Computed values

CuPt3La4 (Pmm2, No. 25), neutral vacancy on the Pt sublattice (V_{Pt}) (site 1 of 3), 32-atom simulation cell | DFT (r2SCAN) | mean outward relaxation of the nearest neighbours around the defect: 0.044 Å | maximum host-atom displacement: 0.104 Å
Nb2Ta8Zr, thin film exposing the (001) face, ~7 Å thick, indexed on the ordered crystal's axes, outermost Ta replaced by V | HISS | work function φ: 3.8 eV
MoHfGe (100) (Pnma, No. 62), film thickness 10.4 Å | MACE-MPA-0 (machine-learned potential) | specific surface energy: 2.5 J/m2
zircon-type lutetium vanadate, Ti atom occupying a Lu lattice site (Ti_{Lu}), on 1 of 6 sublattice sites | hybrid DFT (HSE06) | theoretical occupied-unoccupied gap: 2.228 eV | M_tot per cell: 1 μ_B | maximum spin magnetic moment on a single atom: 0.878 μ_B
MgSc2Se (R-3m), (11-20) surface, 5.4 Å film | DFT (LDA) | mean density of states in a window of roughly ±0.2 eV centred on EF: 1.136 states/eV per atom
AlInPt2Mg4 (11-20) (P-6m2, No. 187), film thickness 4.5 Å | hybrid DFT (HSE06) (remark: doubtful: it includes the strain energy of another functional's geometry) | specific surface energy: 1.0 J/m2
Pd3As2 (Ibam, No. 72) | DFT-PBEsol | bulk modulus B0: 149 GPa
W4YO12 (I4/mmm, No. 139), neutral W interstitial (W_{i}), 34 atoms per supercell, pure elements as reference | hybrid DFT (HSE06) (remark: doubtful: it includes the strain energy of another functional's geometry) | formation energy: 5.8 eV
RhSc4Mg3 (P4/mmm, No. 123), neutral vacancy on the Sc sublattice (V_{Sc}) (13-fold site), 32-atom simulation cell | DFT-PBEsol | mean density of states in a window of roughly ±0.4 eV centred on EF: 0.951 states/eV per atom | spin polarization around the Fermi energy: 1.75 % | maximum spin magnetic moment on a single atom: 0.080 μ_B
SrBaF2 (11-20) (R-3m, No. 166), film thickness 6.6 Å | DFT (r2SCAN) | avg. NN distance rNN: 2.432 Å | extent of the slab's atomic coordinates along the surface normal: 4.393 Å | minimum atomic pair distance r_min: 2.357 Å
SnK2Br4 (001) (C2/m, No. 12), film thickness 15.7 Å | hybrid DFT (HSE06) | IP: 5.8 eV
potassium dititanate (C2/m, No. 12), S atom occupying an O lattice site (S_{O}) (next to 1 Ti), on 1 of 20 sublattice sites | DFT-PBEsol | theoretical widest band gap in the vicinity of the Fermi level: 2.894 eV | theoretical occupied-unoccupied gap: 2.894 eV
Zn7CdO8 (P3m1, No. 156), neutral vacancy on the O sublattice (V_{O}) (site 1 of 8), 48 atoms per supercell, pure elements as reference | DFT (LDA) (remark: doubtful: it includes the strain energy of another functional's geometry) | formation energy: 5.0 eV
Heusler SnPd2Mn (110), film thickness 8.9 Å | DFT (r2SCAN) | specific surface energy: 1.1 J/m2
WTi4 (001) (P21/m, No. 11), film thickness 20.7 Å | DFT (r2SCAN) | work function φ: 3.4 eV
CoCaS2O8 (C2/m, No. 12), neutral Cu interstitial (Cu_{i}), 36-atom simulation cell | hybrid DFT (HSE06) (remark: doubtful) | theoretical widest band gap in the vicinity of the Fermi level: 1.152 eV
HgTi2Br4 (C2/m, No. 12), neutral vacancy on the Br sublattice (V_{Br}) (site 2 of 2), 28 atoms per supercell, pure elements as reference | PET-OMat-S+D3(BJ) (machine-learned potential) | formation energy: 3.5 eV
B20 CoSi (P213), Nb substituting for Si, 1 in 16 | DFT (r2SCAN) | theoretical occupied-unoccupied gap: 0.000 eV
VMo3Se4Te4 (P3m1, No. 156), neutral vacancy on the Te sublattice (v_{Te}) (site 3 of 4), 36-atom simulation cell | r²SCAN+rVV10 | mean outward relaxation of the nearest neighbours around the defect: -0.008 Å | maximum host-atom displacement: 0.090 Å
SrGeF (R-3m, No. 166) | DFT-PBEsol | directional harmonic mean hole mass ⟨1/mh*⟩⁻¹: 0.969 mₑ | modulus of rigidity (Hill average): 36.25 GPa | isotropic Young's modulus in the Voigt–Reuss–Hill (VRH) scheme: 90.41 GPa | elastic constant C11: 112.4 GPa | elastic constant C12: 41.43 GPa
Au6SrBa2 (10-10) (P6/mmm, No. 191), film thickness 7.1 Å | r²SCAN+SOC | mean density of states in a window of roughly ±0.2 eV centred on EF: 0.278 states/eV per atom
Ga2Ni4Y2Sr (110) (C2/m, No. 12), film thickness 7.6 Å | DFT-PBEsol | work function φ: 3.4 eV
CrZrGe (10-10) (P-62m, No. 189), film thickness 17.5 Å | hybrid DFT (HSE06) (remark: doubtful: it includes the strain energy of another functional's geometry) | specific surface energy: 2.2 J/m2
Zr4AuC2As (P-6m2), Mo substituting for Zr (site 2 of 2), 1 in 16 | DFT-PBEsol | substitution energy: 1.4 eV